We ran r²SCAN on NaPaGeO5 (space group C2/c, monoclinic) and found that its electrons per atom (filled shells, Ge 4p) is 0.9, its band centre from the valence band top (filled shells, Ge 4p) is -3.63 eV, its electrons per atom (filled shells, O 2p) is 4.8 and its band centre from the valence band top (filled shells, O 2p) is -1.90 eV.
We ran r²SCAN+rVV10 on Ti2SbSe2 (space group R-3m, rhombohedral) and found that its electrons per atom (filled shells, Ti 3d) is 2.8, its band centre from the Fermi level (filled shells, Ti 3d) is -2.52 eV, its electrons per atom (filled shells, Sb 5s) is 1.6, its band centre from the Fermi level (filled shells, Sb 5s) is -9.95 eV, its electrons per atom (filled shells, Sb 5p) is 3.8 and its band centre from the Fermi level (filled shells, Sb 5p) is -3.22 eV.